We ran r2SCAN with HSE06 band edges on interstitial hydrogen (H(i)) in BaSr2O3 [P-3m1] (remark: further charges may be stable) and found that its transition level above valence band (+1/-1) is 3.15 eV and its transition level below conduction band (+1/-1) is 1.01 eV.